First-principles data

| Compound | Space group | System | Theory | Remark | Result |
|---|---|---|---|---|---|
| scheelite-type HfGeO4 | - | [100]–[001] shear strain: +6.75% | CHGNet 0.3.0 (machine-learned potential) | - | strain energy 8.018 meV/atom; stress in shear 3.477 GPa |
| TaMo3S8 | P-6m2 | +1.5% biaxial strain parallel to (0001) | PBE+D3(BJ) | - | strain energy 5.817 meV/atom; avg. in-plane stress (+ = tension) 3.810 GPa |
| LiBiCr4O8 | I-4m2 | uniaxial [100] strain of +3.6% | SevenNet-l3i5 (machine-learned potential) | doubtful | strain energy 4.083 meV/atom; σ (uniaxial, tension positive) 3.081 GPa |
| GeSi7 | C2/m | +1.5% biaxial strain parallel to (010), zero out-of-plane strain | Tersoff (force field) | - | strain energy 6.393 meV/atom; avg. in-plane stress (+ = tension) 3.241 GPa |
| Al2PAs | R3m | -0.5% biaxial strain parallel to (0001) | GFN1-xTB (tight binding) | - | strain energy 0.502 meV/atom; avg. in-plane stress (+ = tension) -0.758 GPa |
| WMoSi4 | P2 | uniaxial [100] strain of +3% | PET-OMat-S+D3(BJ) (machine-learned potential) | - | strain energy 12.56 meV/atom; σ (uniaxial, tension positive) 9.790 GPa |
| Sn6SSe2Te3 | C2/m | +1% biaxial strain in the (001) plane | PET-OMAD-S (machine-learned potential) | - | strain energy 0.996 meV/atom; avg. in-plane stress (+ = tension) 0.518 GPa |
| In3PAsBi | Pm | +1.6% biaxial strain parallel to (001) | SevenNet-0 (machine-learned potential) | - | strain energy 2.789 meV/atom; avg. in-plane stress (+ = tension) 0.881 GPa |
| TiSi2O6 | C222 | -2.25% biaxial strain parallel to (100), zero out-of-plane strain | PET-MAD-S 1.6 (machine-learned potential) | - | strain energy 11.60 meV/atom; avg. in-plane stress (+ = tension) -5.400 GPa |
| zinc-blende AlP | F-43m | uniaxial [001] strain of +1.5%, laterally clamped | PET-MAD-S 1.6+D3(BJ) (machine-learned potential) | - | strain energy 1.890 meV/atom; σ (uniaxial, tension positive) 1.915 GPa |
| AuCu2Sn3 | Cm | +0.75% biaxial strain parallel to (001) | MACE-MPA-0 (machine-learned potential) | - | strain energy 0.614 meV/atom; avg. in-plane stress (+ = tension) 0.618 GPa |
| Sr2OI2 | Ibam | -0.5% biaxial strain parallel to (100) | DFT (PBE) | - | strain energy 0.169 meV/atom; avg. in-plane stress (+ = tension) -0.164 GPa |
| Mg3Sb2P4 | P-43m | +3.6% biaxial strain parallel to (001) | MACE-MPA-0 (machine-learned potential) | - | strain energy 11.84 meV/atom; avg. in-plane stress (+ = tension) 2.124 GPa |
| Sc3BiO6 | R3 | uniaxial [0001] strain of +1% | DFT (PBEsol) | - | strain energy 0.482 meV/atom; σ (uniaxial, tension positive) 1.480 GPa |
| Ti2Ni2GeSi | P21/m | +0.5% biaxial strain in the (010) plane | DFT (PBEsol) | - | strain energy 0.547 meV/atom; avg. in-plane stress (+ = tension) 1.381 GPa |
| Si6Ge3CSn2 | Cm | -2.25% biaxial strain parallel to (001) | PET-MAD-S 1.6 (machine-learned potential) | - | strain energy 10.83 meV/atom; avg. in-plane stress (+ = tension) -3.674 GPa |